First-principles data

compound, symmetry, theory, remark, result
ordered VSe0.5S0.5, "Pmc21, no. 26", PBEsol+DMFT, -, largest lasting magnetic moment of any d shell in the paramagnetic regime 0.316 μ_B; max. instantaneous d moment 1.878 μ_B; ratio of the quasiparticle effective mass to the band mass 1.396
CrAu8Ag2, "P-1, no. 2", PBEsol+DMFT, not the ground state, largest lasting magnetic moment of any d shell in the paramagnetic regime 4.409 μ_B; max. instantaneous d moment 4.481 μ_B
NiSe, R-3m, PBEsol+DMFT, -, largest lasting magnetic moment of any d shell in the paramagnetic regime 0.091 μ_B; max. instantaneous d moment 1.069 μ_B; ratio of the quasiparticle effective mass to the band mass 1.343
FeRh4Ni, Pm, PBEsol+DMFT, -, largest lasting magnetic moment of any d shell in the paramagnetic regime 2.501 μ_B; max. instantaneous d moment 2.796 μ_B